DFT results

Calculations on one Pt atom on free-standing pristine graphene sheet under 4% biaxial tension (as adsorbed) with r²SCAN+rVV10 yield a Bader partial charge of platinum of 0.06 e, a Hirshfeld spin moment of Pt of 0.00 μB, a total magnetic moment of 0 μB and a r_min(Pt–C) of 2.06 angstrom.
Calculations on isolated Pt atom on defective free-standing ML 1T-TiS₂ (one V_S, upper S sublayer) (initial adsorption site, atom arriving from below) with r²SCAN+rVV10 yield a Bader partial charge of platinum of -0.36 e, a r_min(Pt–S) of 2.26 angstrom and a r_min(Pt–Ti) of 2.60 angstrom.